First-principles data

We ran GGA-PBEsol on ordered Sc$_{0.5}$In$_{0.5}$N (R$\bar{3}$m) and found that its lowest optical phonon at the zone centre (negative if imaginary) is 136.1 cm⁻¹.